{"compound": "In2AlGaSSe3", "space_group": "#8", "method": "r2SCAN+D3(BJ)", "hole mass (harmonic mean over directions) [m_e]": 0.361, "highest zone-centre vibration of the computed cell [cm⁻¹]": 382.7, "energy of mixing from In2Ga2SSe3 and In2Al2SSe3 in the Cm structure [meV/atom]": -6.131}
{"compound": "Al7GaC2O8", "space_group": "Cm", "method": "LDA", "remark": "doubtful", "hole mass (harmonic mean over directions) [m_e]": 5.297}
{"compound": "GaB4As4Sb", "space_group": "I-4", "method": "MS-B86bl", "hole mass (harmonic mean over directions) [m_e]": 0.281}
{"compound": "CdYAsSe", "space_group": "#160", "method": "r2SCAN+rVV10", "hole mass (harmonic mean over directions) [m_e]": 1.461}
{"compound": "Au2AlBSe4", "space_group": "#82", "method": "AM05", "remark": "doubtful", "hole mass (harmonic mean over directions) [m_e]": 0.711}
{"compound": "Ba4SeTe3", "space_group": "#65", "method": "LDA", "hole mass (harmonic mean over directions) [m_e]": 0.428}
{"compound": "SrAlSnH", "space_group": "#156", "method": "r²SCAN", "remark": "doubtful: two programs disagree under PBEsol", "hole mass (harmonic mean over directions) [m_e]": 0.192}
{"compound": "Cd3PFI2", "space_group": "Pm", "method": "r²SCAN", "remark": "doubtful", "hole mass (harmonic mean over directions) [m_e]": 0.364}
{"compound": "Sn2HfO4", "space_group": "#135", "method": "r²SCAN", "remark": "doubtful", "hole mass (harmonic mean over directions) [m_e]": 1.557}
{"compound": "RbLi5O6", "space_group": "#44", "method": "r²SCAN", "hole mass (harmonic mean over directions) [m_e]": 2.911}
{"compound": "BiInSb2Se6", "space_group": "Cm", "method": "LDA", "remark": "doubtful: the gap is so narrow that the bands may be inverted", "hole mass (harmonic mean over directions) [m_e]": 0.146}
{"compound": "YInOSe2", "space_group": "#129", "method": "MS1", "remark": "doubtful", "hole mass (harmonic mean over directions) [m_e]": 0.571}